compound, symmetry, theory, remark, formation energy per atom [eV/atom], measured
tetragonal Ag₃Cu, "P4/mmm, #123", MS0, -, 0.06, -
Ga2Al2PSb2As, C2, WC, -, -0.26, -
NiAu2Zn, P4mm, r2SCAN meta-GGA, -, -0.09, -
Ga2Al2PSb3, P3m1, DFT (PBEsol), -, -0.17, -
hexagonal Nb₂CuC, "P6₃/mmc, #194", r²SCAN+SOC, -, -0.27, -
orthorhombic K₂Li₂ZrTe₄, "C222, #21", r2SCAN meta-GGA, -, -1.19, -
tetragonal Pd₅InSb, "P4/mmm, #123", HSE06 hybrid DFT, -, -0.69, -
orthorhombic B19 TiNi, -, TM, -, -0.35, TiNi (phase not stated): formation enthalpy = -0.351 eV/atom
SrCuP, F-43m, DFT (PBEsol), -, -0.38, -
trigonal ZrMoS₃Te, "P3m1, #156", rVV10, -, -0.86, -
LiIn2SbS2, I-4m2, PET-OMat-S (machine-learned potential), -, -0.59, -
monoclinic MoPt₂S₆, "C2/m, #12", DFT (PBEsol), doubtful: it includes the strain energy of another functional's geometry, -0.42, -
rhombohedral Cs₃Li₃As₂, "R3̄m, #166", SCAN+rVV10, -, -0.62, -
monoclinic Ga₂SSe₂, "Cm, #8", LAK, doubtful: it includes the strain energy of another functional's geometry, -0.77, -
tetragonal CaCoGeSi₂, "I4mm, #107", r2SCAN meta-GGA, -, -0.41, -
trigonal TaWSe₂Te₂, "P3m1, #156", MS-PBEl, doubtful: it includes the strain energy of another functional's geometry, -0.37, -
tetragonal YPt₂Si₂, "I4/mmm, #139", BEEF-vdW, -, -0.98, -
BaSr3S4, P4/mmm, DFT-LDA, -, -2.27, -
Ba2SrS3, Immm, WC, doubtful: it includes the strain energy of another functional's geometry, -2.15, -
tetragonal Ba₂ScAsS₂O₄, "I4/mmm, #139", SCAN, doubtful: it includes the strain energy of another functional's geometry, -2.15, -
tetragonal Ba₄MgAl, "P4/mmm, #123", DFT (PBEsol), -, -0.07, -
rhombohedral SnPS₃, "R3̄, #148", mBEEF, doubtful: it includes the strain energy of another functional's geometry, -0.33, -
cubic Mg₇ZnSn₄, "P4̄3m, #215", DFT (PBEsol), -, -0.16, -
trigonal Sn₂S₃Se, "P3̄m1, #164", optPBE-vdW, -, -0.46, -
rhombohedral Pb₂Hg₂STe₃, "R3m, #160", optB88-vdW, -, -0.15, -
monoclinic InNbS₄, "P2/c, #13", DFT-LDA, -, -0.75, -
Nb3W5, Cmmm, PET-OMat-S (machine-learned potential), -, -0.03, -
monoclinic Ti₄AsPS₄, "P2/m, #10", DFT-LDA, doubtful: it includes the strain energy of another functional's geometry, -1.30, -
orthorhombic V₂W₃C₅, "Amm2, #38", AM05, doubtful: it includes the strain energy of another functional's geometry, -0.16, -
hexagonal NbRhNi, "P6₃/mmc, #194", r2SCAN meta-GGA, -, -0.38, -
KBiS2, P-3m1, r2SCAN meta-GGA, -, -0.92, -
rhombohedral CaCuZn₂, "R3m, #160", HSE06 hybrid DFT, -, -0.19, -